Computed values

amorphous InGaZnO4, O atom (bonded to 1 Ga and 3 Zn; 3.22 Å from the defect) at interstitial H (charge +1; as a hydroxyl; nearest metals Ga at 2.3 Å, Zn at 2.4 Å, Zn at 2.6 Å, In at 2.8 Å and In at 2.8 Å)
functional: LAK on r²SCAN geometries
remark: such values missed their lab check; a learned potential made the glass; includes a lasting rearrangement of the glass
¹⁷O C_Q: -3.68 MHz

amorphous SiO2 with 4.1 OH per nm², reaction O-H* + (O)2SiHCl* → (O)3SiH* + HCl (later ligand exchange; following O-H* + SiHCl3 → O-SiHCl2* + HCl and then O-H* + O-SiHCl2* → (O)2SiHCl* + HCl; the grafted Si is bonded to two O of the surface), 1.45 nm² cell
functional: r²SCAN+rVV10
remark: one patch of a glass that a learned potential made
Bader charge of the reacting H atom at the transition state: 0.50 e
Bader charge of the reacting O atom at the transition state: -1.59 e
Bader charge of the reacting Si atom at the transition state: 3.16 e
Bader charge of the reacting Cl atom at the transition state: -0.52 e